Relaxed structures from a DFT study of a regular Hf-O bond near the interface of amorphous HfO2 on amorphous SiO2 (model 2)

They can include metastable forms and reference structures, such as a clean host or a free molecule. Learned potentials proposed many of the starting structures, and made any amorphous part.

A reaction's end (H2Hf40O151Si35), relaxed in r2SCAN:
228
Lattice="11 0 0 0 11 0 0 0 24.807" pbc="T T T"
O 3.101 1.672 0.019
Hf 7.705 1.766 0.322
O 4.955 9.369 0.422
O 2.424 9.885 0.448
O 7.238 8.025 0.48
Hf 1.389 0.716 0.674
O 0.736 7.676 0.689
O 8.707 3.331 1.04
Hf 6.627 4.508 1.085
O 5.309 6.159 1.132
Hf 8.604 9.259 1.304
O 4.526 3.834 1.434
Hf 10.524 4.194 1.481
Hf 4.505 1.854 1.63
O 0.278 2.202 1.635
Hf 3.353 5.537 1.623
O 8.219 0.218 1.72
Hf 5.396 8.023 1.825
O 6.509 2.272 2.007
O 3.368 7.741 1.951
O 1.544 4.484 2.149
Hf 1.545 8.686 2.156
O 0.645 10.643 2.232
O 9.882 8.502 2.513
O 2.735 1.237 2.595
O 7.383 5.286 2.657
O 6.832 9.209 2.83
O 5.102 0.299 2.895
O 10.233 5.465 3.012
Hf 7.059 0.356 3.365
Hf 0.671 1.378 3.535
O 1.151 7.222 3.561
O 3.258 5.635 3.667
O 5.414 7.191 3.901
Hf 1.26 5.144 4.027
Hf 10.122 7.287 4.043
O 2.287 9.62 4.154
Hf 3.61 0.175 4.315
O 0.026 3.188 4.373
Hf 7.195 5.512 4.554
O 7.555 1.77 4.69
O 10.201 0.75 4.764
O 8.257 7.285 4.845
O 7.899 10.128 4.908
O 5.518 4.409 4.988
Hf 6.469 8.587 5
O 1.974 1.304 5.058
O 4.449 1.879 5.071
O 4.985 9.98 5.235
O 10.736 8.876 5.266
O 8.143 4.065 5.399
Hf 4.263 5.987 5.403
O 0.003 5.974 5.51
Hf 9.453 2.58 5.659
O 2.425 4.517 5.659
Hf 6.176 2.654 5.956
Hf 1.67 8.951 5.968
O 6.266 6.645 6.126
Hf 9.485 10.345 6.12
Hf 2.898 2.711 6.244
O 3.072 7.483 6.184
O 2.833 10.399 6.838
O 6.053 0.886 7.032
O 6.367 8.902 7.027
O 8.93 1.065 7.086
O 10.035 3.794 7.222
O 4.542 3.123 7.261
Hf 0.126 5.534 7.412
O 8.947 8.928 7.535
O 0.347 10.09 7.489
Hf 4.88 10.226 7.515
O 4.421 5.675 7.625
O 7.154 3.249 7.739
Hf 7.518 7.336 7.722
O 1.852 2.17 7.825
O 1.028 7.524 7.758
O 9.46 6.477 8.081
O 1.878 5.004 8.275
Hf 3.018 6.856 8.311
Hf 1.729 0.172 8.674
Hf 7.316 1.213 8.696
Hf 5.373 4.131 8.792
O 7.078 5.525 8.791
Hf 10.499 8.543 8.765
O 3.978 8.628 8.776
Hf 8.777 4.262 8.939
O 3.657 0.524 9.04
O 6.113 10.553 9.094
O 10.766 4.562 9.527
O 7.219 8.048 9.494
O 8.839 2.392 9.59
Hf 1.543 3.386 9.565
O 5.897 2.325 9.714
O 0.554 1.513 9.774
O 3.565 3.494 9.969
O 1.753 9.557 10.058
O 10.274 9.97 10.195
O 2.972 6.735 10.334
O 8.063 0.125 10.373
O 5.26 5.316 10.474
O 10.78 7.4 10.487
Hf 4.43 1.35 10.778
O 8.722 5.327 10.806
Hf 6.602 9.58 10.768
Hf 9.845 1.036 10.857
Hf 6.912 6.445 10.915
Hf 3.543 8.67 10.868
O 5.389 7.939 11.247
O 4.631 10.326 11.194
O 1.539 4.551 11.326
Hf 10.69 5.51 11.412
Hf 3.574 5.073 11.569
O 2.652 1.698 11.704
Hf 0.312 9.045 11.747
O 7.985 8.05 11.792
O 10.011 2.998 11.868
O 0.405 0.328 12.224
O 5.913 1.242 12.175
O 8.598 1.185 12.748
O 2.199 9.102 12.661
O 4.779 3.969 12.795
O 6.641 5.852 12.792
O 0.644 6.952 12.769
Si 1.617 1.233 12.868
O 7.194 10.059 12.901
Si 7.06 0.696 13.093
Si 8.983 2.772 13.099
O 7.533 3.467 13.051
O 3.22 6.428 13.078
Si 8.322 8.827 13.145
O 9.844 9.293 13.069
Si 6.229 4.423 13.38
O 1.093 2.481 13.748
O 10.396 4.95 13.651
Si 1.795 6.434 13.81
O 2.458 0.341 13.946
O 1.69 4.764 14.129
H 9.611 5.228 14.162
Si 2.362 9.763 14.167
H 2.541 4.33 14.28
O 9.711 2.828 14.54
Si 0.195 3.615 14.498
O 7.967 8.079 14.514
O 6.855 1.045 14.64
O 3.703 9.105 14.75
O 6.152 4.444 15.007
O 1.098 9.481 15.175
O 1.597 7.026 15.32
O 8.419 5.718 15.645
Si 8.575 7.354 15.818
O 5.935 9.902 15.844
Si 6.051 0.497 15.908
O 10.124 7.747 15.914
O 4.555 1.13 15.998
O 0.497 3.863 16.088
Si 0.677 8.167 16.05
Si 4.611 9.002 16.065
Si 7.189 4.754 16.193
O 5.141 7.508 16.318
O 7.7 3.392 16.88
O 2.584 2.545 16.962
O 7.686 7.775 17.108
O 6.862 0.926 17.232
Si 4.009 1.898 17.329
O 3.768 9.509 17.342
Si 1.252 3.356 17.412
O 6.425 5.529 17.387
Si 6.227 7.115 17.462
O 0.904 8.361 17.646
Si 6.784 2.438 17.813
O 5.213 2.905 17.771
O 0.141 2.513 18.26
O 1.81 4.497 18.448
O 3.824 0.855 18.551
Si 3.574 10.28 18.752
O 5.658 7.551 18.875
Si 0.805 9.091 19.11
O 7.355 2.382 19.297
O 2.082 10.048 19.262
O 10.527 10.083 19.256
O 9.563 4.296 19.539
Si 10.549 2.994 19.695
O 4.589 9.716 19.867
Si 2.004 4.39 20.07
O 8.119 10.909 20.13
Si 5.238 8.293 20.236
Si 8.094 1.493 20.413
O 9.68 1.868 20.435
O 0.768 8.078 20.369
O 3.463 3.843 20.507
O 7.815 6.208 20.506
O 9.024 8.462 20.463
Si 9.437 10.009 20.453
O 0.84 3.379 20.605
Si 9.025 5.164 20.806
O 1.817 5.817 20.756
O 4.27 7.336 21.1
O 6.553 8.539 21.116
Si 7.894 7.66 21.248
O 10.259 6.052 21.292
Si 0.679 6.792 21.348
O 5.913 4.103 21.6
O 7.314 1.872 21.773
Si 4.33 3.95 21.873
O 9.998 10.38 21.919
O 8.511 4.181 21.985
Si 7.153 3.385 22.359
O 4.17 2.487 22.618
O 3.892 5.3 22.681
Si 4.296 6.897 22.669
O 8.234 7.52 22.828
O 0.912 7.076 22.913
O 3.868 10.751 23.2
O 5.776 6.97 23.29
O 3.465 8.084 23.439
Si 9.959 10.821 23.471
Si 4.211 1.267 23.668
O 8.825 0.93 23.785
O 0.386 0.471 23.855
O 6.855 3.245 23.945
Si 7.226 7.006 23.988
Si 3.679 9.476 24.262
Si 0.954 6.477 24.435
O 9.609 9.601 24.488
O 7.635 5.6 24.585
O 5.506 1.205 24.683
O 10.861 5.291 24.716
O 2.409 5.843 24.751

A reaction's end (H2Hf40O151Si35), relaxed in r2SCAN:
228
Lattice="11 0 0 0 11 0 0 0 24.807" pbc="T T T"
O 3.123 1.662 0.007
Hf 7.716 1.77 0.319
O 4.963 9.375 0.434
O 2.43 9.884 0.448
O 7.246 8.031 0.49
Hf 1.404 0.722 0.669
O 0.733 7.68 0.692
O 8.715 3.335 1.045
Hf 6.638 4.509 1.089
O 5.319 6.162 1.143
Hf 8.612 9.272 1.297
O 4.533 3.837 1.43
Hf 10.531 4.2 1.47
Hf 4.514 1.858 1.621
O 0.287 2.208 1.623
Hf 3.361 5.542 1.625
O 8.227 0.227 1.722
Hf 5.402 8.028 1.832
O 6.517 2.277 2.005
O 3.37 7.747 1.952
O 1.55 4.487 2.148
Hf 1.547 8.692 2.153
O 0.65 10.652 2.227
O 9.889 8.518 2.507
O 2.741 1.247 2.582
O 7.382 5.278 2.671
O 6.83 9.221 2.835
O 5.104 0.308 2.89
O 10.239 5.482 2.99
Hf 7.059 0.368 3.361
Hf 0.665 1.388 3.524
O 1.149 7.237 3.571
O 3.256 5.652 3.666
O 5.408 7.203 3.907
Hf 1.255 5.158 4.017
Hf 10.11 7.297 4.033
O 2.289 9.63 4.148
Hf 3.609 0.188 4.303
O 0.012 3.197 4.357
Hf 7.18 5.527 4.561
O 7.55 1.782 4.691
O 10.197 0.759 4.757
O 8.242 7.298 4.824
O 7.89 10.143 4.909
O 1.977 1.32 5.04
O 5.502 4.426 5
Hf 6.464 8.604 5.002
O 4.457 1.889 5.064
O 4.981 10 5.233
O 10.724 8.881 5.261
O 8.119 4.072 5.409
Hf 4.247 6.007 5.409
O 10.976 5.972 5.492
Hf 9.443 2.589 5.648
O 2.418 4.531 5.649
Hf 6.177 2.676 5.961
Hf 1.662 8.959 5.954
O 6.252 6.667 6.135
Hf 9.479 10.359 6.117
Hf 2.907 2.727 6.22
O 3.058 7.492 6.199
O 2.827 10.408 6.833
O 6.051 0.906 7.039
O 6.35 8.928 7.031
O 8.925 1.078 7.09
O 10.024 3.793 7.21
O 4.537 3.143 7.261
Hf 0.088 5.549 7.394
O 8.923 8.941 7.527
O 0.336 10.112 7.459
Hf 4.875 10.255 7.512
O 4.391 5.695 7.637
O 7.158 3.261 7.749
Hf 7.483 7.356 7.737
O 1.007 7.533 7.732
O 1.845 2.168 7.783
O 9.408 6.471 8.04
O 1.854 5.022 8.251
Hf 2.985 6.857 8.333
Hf 1.723 0.187 8.641
Hf 7.31 1.234 8.707
Hf 10.492 8.562 8.736
Hf 5.343 4.158 8.811
O 7.026 5.542 8.789
O 3.952 8.635 8.766
Hf 8.734 4.278 8.921
O 3.643 0.532 9.04
O 6.088 10.585 9.113
Hf 1.52 3.397 9.501
O 10.73 4.588 9.483
O 7.167 8.072 9.506
O 8.84 2.414 9.64
O 5.888 2.353 9.706
O 0.544 1.532 9.753
O 3.535 3.487 9.97
O 1.71 9.572 10.023
O 10.249 10.004 10.168
O 8.054 0.134 10.371
O 2.94 6.753 10.395
O 10.757 7.411 10.401
O 5.202 5.334 10.494
Hf 9.859 0.981 10.826
Hf 4.43 1.366 10.776
O 8.669 5.373 10.77
Hf 3.511 8.719 10.82
Hf 6.575 9.607 10.795
Hf 6.849 6.473 10.922
O 1.5 4.505 11.25
O 4.608 10.355 11.223
O 5.342 7.972 11.263
Hf 10.639 5.425 11.389
Hf 3.483 5.021 11.604
O 2.684 1.69 11.744
Hf 0.266 8.99 11.716
O 7.944 8.087 11.803
O 10.019 3.341 11.908
O 5.952 1.278 12.131
O 0.396 0.372 12.206
O 2.168 8.994 12.619
O 8.652 1.336 12.69
O 0.353 7.042 12.72
O 4.766 3.987 12.792
O 6.567 5.926 12.81
Si 1.649 1.188 12.881
O 7.239 10.141 12.883
Si 8.951 2.947 13.038
O 7.475 3.534 12.965
O 9.823 9.373 13.039
Si 7.115 0.778 13.053
Si 8.315 8.867 13.148
O 2.759 5.97 13.274
Si 6.193 4.479 13.374
O 0.327 4.908 13.737
O 1.146 2.414 13.814
Si 1.285 6.256 13.828
O 2.452 0.222 13.914
Si 2.361 9.643 14.131
O 9.658 3.079 14.49
O 7.939 8.131 14.516
O 6.904 1.099 14.604
Si 0.234 3.494 14.56
O 3.717 9.003 14.696
O 6.21 4.456 14.998
H 3.614 5.142 15.12
O 1.134 9.359 15.168
O 1.27 6.837 15.341
O 8.423 5.792 15.709
O 5.932 9.92 15.752
Si 6.079 0.514 15.853
Si 8.515 7.422 15.851
O 4.585 1.143 15.965
O 3.439 4.77 15.992
O 10.008 7.95 16.026
Si 4.63 8.994 16.014
O 0.692 3.82 16.055
Si 0.602 8.12 16.091
Si 7.234 4.78 16.193
O 5.144 7.501 16.295
H 4.268 4.884 16.466
O 7.744 3.414 16.878
O 2.564 2.326 17.137
O 7.611 7.816 17.144
O 6.904 0.934 17.174
Si 4.071 1.848 17.343
O 3.797 9.501 17.298
Si 1.354 3.336 17.438
O 6.384 5.509 17.369
Si 6.185 7.096 17.472
O 5.249 2.907 17.743
O 0.927 8.31 17.669
Si 6.82 2.438 17.782
O 0.129 2.588 18.231
O 1.896 4.481 18.466
O 4.045 0.782 18.566
Si 3.61 10.248 18.724
O 5.58 7.463 18.888
Si 0.831 9.104 19.099
O 2.08 10.112 19.166
O 10.536 10.073 19.249
O 7.372 2.369 19.272
O 9.565 4.321 19.548
Si 10.559 3.024 19.68
O 4.517 9.614 19.887
Si 2.033 4.392 20.087
O 8.136 10.915 20.133
Si 5.204 8.216 20.252
Si 8.118 1.502 20.398
O 9.701 1.881 20.41
O 0.829 8.118 20.387
Si 9.451 10.012 20.45
O 3.483 3.842 20.543
O 7.823 6.213 20.513
O 9.027 8.47 20.476
O 0.849 3.393 20.601
Si 9.045 5.187 20.817
O 1.833 5.824 20.762
O 4.267 7.258 21.142
O 6.534 8.511 21.095
Si 7.892 7.666 21.249
O 10.277 6.092 21.279
Si 0.706 6.816 21.345
O 5.937 4.117 21.61
O 7.349 1.895 21.761
Si 4.358 3.937 21.897
O 10.018 10.39 21.914
O 8.54 4.208 22.006
Si 7.183 3.401 22.36
O 4.215 2.46 22.613
O 3.912 5.259 22.747
Si 4.302 6.859 22.715
O 8.231 7.533 22.831
O 0.929 7.089 22.915
O 3.888 10.731 23.201
O 5.786 6.957 23.318
O 3.478 8.065 23.466
Si 9.973 10.828 23.465
Si 4.239 1.246 23.664
O 8.838 0.936 23.783
O 0.4 0.477 23.852
O 6.873 3.251 23.946
Si 7.241 7.008 24.001
Si 3.689 9.466 24.27
Si 0.959 6.485 24.434
O 9.618 9.608 24.483
O 7.66 5.608 24.606
O 5.53 1.194 24.685
O 10.869 5.294 24.705
O 2.412 5.852 24.761

A reaction's end (H2Hf40O151Si35), relaxed in r2SCAN:
228
Lattice="11 0 0 0 11 0 0 0 24.807" pbc="T T T"
Hf 7.715 1.773 0.297
O 4.96 9.383 0.421
O 2.423 9.893 0.423
O 7.251 8.027 0.487
Hf 1.398 0.735 0.644
O 0.705 7.698 0.703
O 8.711 3.334 1.033
Hf 6.626 4.505 1.091
O 5.309 6.165 1.135
Hf 8.599 9.287 1.293
O 4.513 3.845 1.413
Hf 10.517 4.22 1.454
Hf 4.504 1.868 1.598
O 0.284 2.225 1.593
Hf 3.347 5.555 1.604
O 8.221 0.246 1.709
Hf 5.395 8.034 1.817
O 3.361 7.764 1.933
O 6.507 2.3 1.978
O 1.534 4.507 2.125
Hf 1.541 8.713 2.145
O 0.641 10.671 2.202
O 9.874 8.553 2.511
O 2.731 1.261 2.558
O 7.363 5.281 2.673
O 6.815 9.242 2.821
O 5.097 0.333 2.882
O 10.224 5.514 2.964
Hf 7.05 0.391 3.344
Hf 0.645 1.404 3.495
O 3.237 5.676 3.64
O 1.133 7.266 3.565
O 5.393 7.225 3.885
Hf 1.236 5.184 3.992
Hf 10.091 7.321 4.026
O 2.265 9.658 4.134
Hf 3.591 0.213 4.284
O 10.985 3.218 4.312
Hf 7.153 5.561 4.558
O 10.172 0.78 4.729
O 7.525 1.814 4.668
O 8.221 7.327 4.816
O 7.864 10.174 4.898
O 1.951 1.339 5.015
O 4.429 1.911 5.05
O 5.477 4.455 5
Hf 6.434 8.636 4.988
O 4.946 10.017 5.224
O 10.698 8.91 5.259
O 8.092 4.104 5.4
Hf 4.219 6.033 5.388
O 10.956 5.993 5.466
Hf 9.421 2.617 5.609
O 2.397 4.546 5.616
Hf 6.147 2.694 5.944
Hf 1.637 8.993 5.939
O 6.212 6.721 6.117
Hf 9.452 10.395 6.105
Hf 2.87 2.745 6.203
O 3.017 7.518 6.172
O 2.802 10.433 6.83
O 6.034 0.929 7.033
O 6.342 8.982 7.022
O 8.902 1.119 7.069
O 4.5 3.15 7.245
O 10.015 3.814 7.161
Hf 0.052 5.587 7.371
O 8.909 8.991 7.534
O 0.307 10.154 7.461
Hf 4.851 10.286 7.518
O 4.341 5.709 7.594
O 7.119 3.287 7.725
Hf 7.45 7.404 7.726
O 0.968 7.567 7.728
O 1.795 2.19 7.762
O 9.357 6.494 7.987
O 1.82 5.053 8.208
Hf 2.951 6.887 8.296
Hf 1.7 0.219 8.642
Hf 7.291 1.272 8.703
O 6.936 5.591 8.72
O 3.95 8.645 8.747
Hf 10.472 8.624 8.735
Hf 5.289 4.183 8.785
Hf 8.686 4.308 8.835
O 3.62 0.556 9.025
O 6.048 10.639 9.138
O 10.684 4.626 9.436
Hf 1.457 3.445 9.463
O 7.155 8.123 9.506
O 5.859 2.398 9.689
O 8.813 2.467 9.651
O 0.54 1.553 9.77
O 3.465 3.506 9.942
O 1.697 9.572 10.001
O 10.247 10.016 10.197
O 8.06 0.153 10.325
O 2.894 6.761 10.346
O 10.705 7.451 10.42
O 5.149 5.363 10.475
O 8.608 5.427 10.575
Hf 9.836 0.999 10.842
Hf 4.428 1.369 10.76
Hf 3.488 8.713 10.803
Hf 6.552 9.662 10.827
Hf 6.787 6.502 10.854
O 1.411 4.535 11.247
O 4.566 10.353 11.217
Hf 10.539 5.581 11.331
O 5.324 7.982 11.266
Hf 3.422 5.037 11.571
Hf 0.277 9.019 11.748
O 2.712 1.659 11.777
O 10.245 3.091 11.833
O 7.889 8.081 11.835
O 5.986 1.229 12.055
O 0.453 0.292 12.212
H 0.136 3.094 12.228
O 8.7 1.476 12.643
O 2.187 8.972 12.614
O 4.713 3.962 12.732
O 6.703 5.764 12.74
O 0.374 6.991 12.762
O 7.323 10.226 12.85
Si 1.708 1.095 12.906
Si 7.184 0.9 13.024
O 9.23 4.956 12.952
H 8.363 5.433 12.978
Si 8.984 3.217 13.091
O 7.347 3.319 13.13
O 9.83 9.337 13.052
O 2.84 6.085 13.186
Si 8.302 8.896 13.151
Si 6.118 4.4 13.381
O 1.179 2.315 13.836
Si 1.381 6.228 13.831
O 2.528 0.156 13.942
O 0.656 4.78 13.894
Si 2.388 9.576 14.143
O 9.782 3.009 14.497
O 7.923 8.169 14.528
O 6.898 1.082 14.589
Si 0.341 3.413 14.674
O 3.72 8.915 14.724
O 6.052 4.509 15.003
O 1.123 9.326 15.145
O 1.386 6.825 15.353
O 8.321 5.773 15.636
O 5.935 9.888 15.737
Si 6.113 0.478 15.844
Si 8.503 7.387 15.823
O 4.631 1.129 16.019
O 10.034 7.819 15.964
Si 4.654 8.942 16.027
Si 0.617 8.071 16.066
O 0.716 3.668 16.2
Si 7.144 4.766 16.164
O 5.18 7.457 16.317
O 7.725 3.379 16.753
O 6.973 0.877 17.156
O 2.708 2.425 17.195
O 7.646 7.781 17.15
O 3.83 9.465 17.313
Si 4.165 1.819 17.419
O 6.421 5.47 17.428
Si 6.22 7.056 17.494
Si 1.389 3.245 17.586
O 0.904 8.295 17.649
Si 6.923 2.39 17.75
O 5.353 2.842 17.835
O 0.243 2.433 18.411
O 1.857 4.474 18.547
O 4.061 0.738 18.614
Si 3.621 10.202 18.739
O 5.61 7.449 18.9
Si 0.825 9.089 19.077
O 2.078 10.09 19.139
O 7.583 2.357 19.197
O 10.536 10.062 19.242
O 9.65 4.261 19.593
Si 10.627 2.963 19.817
O 4.498 9.564 19.921
O 8.157 10.905 20.149
Si 2.048 4.407 20.168
Si 5.218 8.179 20.267
Si 8.169 1.49 20.414
O 0.83 8.107 20.367
O 7.857 6.178 20.499
O 9.032 8.443 20.459
Si 9.462 9.983 20.451
O 9.753 1.846 20.565
O 3.515 3.866 20.557
O 0.9 3.392 20.733
Si 9.081 5.16 20.822
O 1.858 5.841 20.832
O 4.291 7.206 21.148
O 6.55 8.479 21.105
Si 7.91 7.631 21.243
O 10.295 6.083 21.289
Si 0.707 6.837 21.363
O 5.958 4.152 21.608
O 7.309 1.909 21.71
Si 4.388 3.943 21.913
O 10.035 10.336 21.918
O 8.563 4.189 22.014
Si 7.19 3.405 22.347
O 4.25 2.454 22.598
Si 4.314 6.845 22.73
O 3.933 5.242 22.792
O 8.249 7.5 22.826
O 0.897 7.151 22.927
O 3.893 10.728 23.18
O 5.796 6.961 23.328
O 3.484 8.064 23.452
Si 9.964 10.824 23.453
Si 4.25 1.239 23.647
O 8.812 0.926 23.74
O 0.381 0.496 23.835
O 6.87 3.247 23.928
Si 7.254 6.998 24.003
Si 3.688 9.468 24.255
Si 0.933 6.516 24.434
O 9.614 9.618 24.485
O 7.662 5.598 24.613
O 5.534 1.186 24.675
O 10.849 5.317 24.689
O 2.389 5.883 24.747
O 3.124 1.664 24.785

A reaction's end (H2Hf40O151Si35), relaxed in HSE06:
228
Lattice="11 0 0 0 11 0 0 0 24.807" pbc="T T T"
O 3.13 1.658 0.003
Hf 7.728 1.772 0.304
O 4.959 9.374 0.435
O 2.433 9.885 0.44
O 7.241 8.034 0.484
Hf 1.413 0.721 0.668
O 0.746 7.677 0.689
O 8.733 3.328 1.033
Hf 6.64 4.502 1.093
O 5.324 6.156 1.16
Hf 8.616 9.273 1.273
O 4.533 3.836 1.431
Hf 10.542 4.199 1.468
Hf 4.525 1.86 1.608
O 0.3 2.206 1.628
Hf 3.365 5.539 1.629
O 8.218 0.22 1.709
Hf 5.404 8.026 1.829
O 6.525 2.293 1.972
O 3.377 7.747 1.953
Hf 1.558 8.691 2.146
O 1.556 4.489 2.151
O 0.665 10.652 2.225
O 9.873 8.516 2.497
O 2.753 1.241 2.576
O 7.387 5.252 2.68
O 6.819 9.222 2.835
O 5.121 0.335 2.899
O 10.252 5.48 2.991
Hf 7.072 0.358 3.362
Hf 0.669 1.385 3.524
O 1.143 7.245 3.563
O 3.25 5.66 3.669
O 5.417 7.195 3.91
Hf 1.252 5.162 4.015
Hf 10.111 7.302 4.024
O 2.297 9.635 4.153
Hf 3.617 0.193 4.298
O 0.009 3.188 4.354
Hf 7.174 5.522 4.562
O 7.545 1.775 4.688
O 10.197 0.76 4.757
O 8.24 7.288 4.81
O 7.895 10.134 4.902
O 1.986 1.321 5.034
O 5.495 4.427 5.005
Hf 6.465 8.6 5.001
O 4.455 1.885 5.079
O 4.981 9.998 5.233
O 10.726 8.885 5.256
O 8.09 4.054 5.422
Hf 4.244 6.003 5.412
O 10.979 5.979 5.486
Hf 9.436 2.586 5.642
O 2.42 4.524 5.639
Hf 6.176 2.676 5.966
Hf 1.663 8.959 5.952
O 6.255 6.669 6.134
Hf 9.479 10.359 6.115
Hf 2.909 2.726 6.221
O 3.047 7.485 6.204
O 2.826 10.4 6.847
O 6.051 0.909 7.048
O 6.35 8.926 7.029
O 8.923 1.079 7.079
O 10.015 3.799 7.202
O 4.539 3.149 7.258
Hf 0.078 5.55 7.387
O 8.93 8.933 7.521
O 0.334 10.11 7.458
Hf 4.879 10.254 7.517
O 4.383 5.695 7.637
Hf 7.481 7.358 7.743
O 0.997 7.531 7.734
O 1.849 2.164 7.786
O 7.147 3.26 7.765
O 9.395 6.457 8.031
O 1.843 5.024 8.242
Hf 2.977 6.856 8.331
Hf 1.723 0.186 8.642
Hf 7.301 1.242 8.715
Hf 10.493 8.568 8.737
Hf 5.334 4.157 8.816
O 7.016 5.544 8.792
O 3.948 8.63 8.765
Hf 8.728 4.282 8.917
O 3.634 0.523 9.054
O 6.087 10.586 9.118
Hf 1.514 3.402 9.495
O 10.725 4.588 9.474
O 7.186 8.073 9.513
O 8.84 2.413 9.634
O 5.874 2.351 9.711
O 0.548 1.536 9.755
O 3.524 3.492 9.976
O 1.707 9.561 10.023
O 10.257 10.012 10.166
O 8.056 0.137 10.368
O 2.943 6.755 10.393
O 10.75 7.42 10.399
O 5.2 5.329 10.5
Hf 9.857 0.983 10.822
Hf 4.428 1.355 10.784
O 8.667 5.379 10.756
Hf 3.514 8.721 10.812
Hf 6.581 9.607 10.799
Hf 6.845 6.475 10.921
O 1.492 4.51 11.239
O 5.345 7.974 11.247
O 4.615 10.349 11.229
Hf 10.632 5.426 11.381
Hf 3.477 5.022 11.603
Hf 0.268 8.989 11.713
O 2.692 1.675 11.762
O 7.929 8.089 11.817
O 10 3.364 11.916
O 5.96 1.27 12.126
O 0.393 0.374 12.202
O 2.163 8.997 12.626
O 8.653 1.345 12.69
O 0.349 7.033 12.712
O 4.761 4.001 12.803
O 6.575 5.92 12.806
Si 1.643 1.183 12.886
O 7.252 10.149 12.882
Si 8.943 2.954 13.047
O 7.463 3.527 12.988
O 9.823 9.365 13.03
Si 7.119 0.783 13.052
Si 8.317 8.871 13.153
O 2.747 5.967 13.271
Si 6.188 4.485 13.381
O 0.325 4.904 13.743
O 1.136 2.412 13.806
Si 1.276 6.252 13.824
O 2.429 0.219 13.929
Si 2.347 9.641 14.139
O 9.658 3.078 14.493
O 7.951 8.144 14.527
O 6.894 1.096 14.6
Si 0.231 3.49 14.56
O 3.702 9.011 14.711
O 6.203 4.48 15.001
H 3.601 5.114 15.122
O 1.121 9.354 15.173
O 1.25 6.84 15.332
O 8.411 5.806 15.723
O 5.919 9.93 15.755
Si 6.074 0.52 15.853
Si 8.51 7.432 15.864
O 4.585 1.151 15.978
O 3.426 4.789 16.009
Si 4.619 9.006 16.024
O 0.695 3.804 16.053
O 10.002 7.95 16.055
Si 0.595 8.117 16.096
Si 7.221 4.796 16.2
O 5.135 7.516 16.305
H 4.244 4.94 16.485
O 7.729 3.43 16.88
O 2.57 2.329 17.147
O 7.599 7.828 17.148
O 6.91 0.943 17.164
O 3.797 9.512 17.31
Si 4.072 1.848 17.358
Si 1.356 3.333 17.438
O 6.369 5.524 17.371
Si 6.176 7.108 17.476
O 0.935 8.305 17.67
Si 6.821 2.44 17.781
O 5.251 2.899 17.761
O 0.131 2.589 18.23
O 1.892 4.479 18.467
O 4.034 0.784 18.579
Si 3.609 10.249 18.737
O 5.576 7.47 18.893
Si 0.835 9.091 19.101
O 2.083 10.096 19.181
O 10.541 10.059 19.247
O 7.387 2.362 19.263
O 9.579 4.325 19.552
Si 10.566 3.026 19.678
O 4.524 9.62 19.894
Si 2.033 4.387 20.085
O 8.152 10.917 20.136
Si 5.206 8.221 20.256
Si 8.129 1.503 20.392
O 9.708 1.884 20.404
O 0.827 8.104 20.385
O 3.481 3.839 20.541
O 7.836 6.22 20.508
O 9.032 8.477 20.497
Si 9.465 10.014 20.453
O 0.856 3.385 20.598
Si 9.052 5.19 20.816
O 1.829 5.816 20.758
O 4.271 7.266 21.143
O 6.538 8.508 21.095
O 10.279 6.09 21.289
Si 0.709 6.808 21.347
Si 7.895 7.666 21.253
O 5.933 4.107 21.608
O 7.356 1.898 21.75
Si 4.355 3.934 21.893
O 10.044 10.401 21.907
O 8.534 4.21 21.995
Si 7.184 3.4 22.35
O 4.207 2.46 22.61
O 3.914 5.26 22.735
Si 4.302 6.859 22.712
O 8.22 7.524 22.834
O 0.94 7.078 22.914
O 3.891 10.731 23.198
O 5.78 6.949 23.325
O 3.485 8.069 23.46
Si 9.984 10.832 23.457
Si 4.24 1.245 23.656
O 8.84 0.925 23.77
O 0.401 0.487 23.857
O 6.886 3.252 23.936
Si 7.233 7.002 24.003
Si 3.693 9.467 24.266
Si 0.973 6.482 24.435
O 9.63 9.609 24.468
O 7.658 5.612 24.616
O 5.532 1.199 24.67
O 10.887 5.292 24.707
O 2.424 5.853 24.762
